Computed values

We ran HSE06 on H interstitial near the Ge(001) interface with SiO2 (1.0 Å into the amorphous SiO2 from interface 2, bonded to 1 O at charge +1, bonded to 1 Ge at charge -1, Fermi level at the VBM of Ge, against H2 molecules) (remark: one site in one model; the H stays a proton, with its electrons on the stack's own atoms; not checked against measurements) and found that its formation energy (charge 0) is 1.09 eV. When the oxygen vacancy (V_O) close to the interface of ZnO(11-20) with amorphous Al2O3 (4.2 Å into the amorphous Al2O3 from interface 2, at a site bonded to 3 Al, Fermi level at the VBM of ZnO, against O2 molecules) is calculated with HSE06 (remark: one site in one model; not converged with the cell's size; a lower structure may be missing; not checked against measurements), the formation energy (charge +2) is -1.22 eV. When Zr(CH3)2 on Al-terminated ZrAl3(110) with the ZrAl₃-type (D0₂₃) structure is calculated with r²SCAN+rVV10//rev-vdW-DF2 (remark: the same calculation in rev-vdW-DF2 missed its lab check), the formation energy (against Zr(s), CH4(g) and H2(g)) is 0.04 eV. When oxygen adatom on oxygen-precovered molybdenum (321) (18.9 × 10¹⁴ preadsorbed atoms/cm²) (1.11 nm² cell) is calculated with RPBE//rev-vdW-DF2 (remark: the same calculation in rev-vdW-DF2 missed its lab check on clean surfaces; the surface itself rearranges; the layer rearranges into a higher form than its reference, and a lower one may exist; an adsorbed state may be short-lived; the layer has a lower arrangement that the search missed; may include a further rebuilding of the surface), the formation energy (against H2O(g) and H2(g)) is 1.22 eV and the change in adsorption energy from the clean surface (positive if weaker) is 2.65 eV.